Task: estimate the result of a mean-field microkinetic model on optB88-vdW//rev-vdW-DF2 (worse than guessing on published processes) for thermal atomic layer deposition of Ni on Ni(111) using Ni(CO)4, O2 and CH3OH, pulsed in that order (doses: 10 Pa for 2 s then 100 Pa for 10 s then 100 Pa for 10 s, with 5 s purges) (remark: this model missed its lab check; the model has no sink for the precursor's carbon, so any that stays limits growth; saturation is unsure, as dense layers rebuild the surface; unlimited, CVD-like growth from an endless supply of gas, with solid C favoured).
Answer: net areal density of Ni atoms added per cycle at 100 °C 12 atoms/nm², net areal density of Ni atoms added per cycle at 200 °C 5400 atoms/nm², net areal density of Ni atoms added per cycle at 300 °C 160000 atoms/nm² and net areal density of Ni atoms added per cycle at 400 °C 160000 atoms/nm²

Task: estimate the result of a mean-field microkinetic model on optB88-vdW//rev-vdW-DF2 (worse than guessing on published processes) for thermally driven atomic layer deposition of Ni2Si via consecutive Ni(PF3)4, SiCl4 and H2 doses on (100)-oriented, nickel-terminated δ-Ni2Si (unit cell with b < a < c) (doses: 10 Pa for 2 s then 100 Pa for 10 s then 100 Pa for 10 s, with 5 s purges) (remark: this model missed its lab check; growth from the precursor alone may be false; unlimited, CVD-like growth from an endless supply of gas, with solid Ni12P5 favoured; not yet steady).
Answer: net areal density of Ni atoms added per cycle at 400 °C 0.82 atoms/nm² and net areal density of Si atoms added per cycle at 400 °C 0.32 atoms/nm²